DFT results

Q: What does PET-OMat-S (machine-learned potential) give for Pb3SnRu2O9 [P4/mmm] (-2% biaxial strain in the (100) plane)?
A: The strain energy is 8.678 meV/atom and the ⟨σ_∥⟩ (tension positive) is -5.417 GPa.